{"compound": "tetragonal K2BaSnTe4", "space_group": "I-42m, no. 121", "method": "G₀W₀@r2SCAN (with r2SCAN's spin-orbit coupling added)", "calculated lowest direct energy gap at the G0W0 level including spin–orbit interaction [eV]": 2.02, "smallest vertical gap minus band gap by single-shot GW including spin-orbit effects [eV]": 0.04}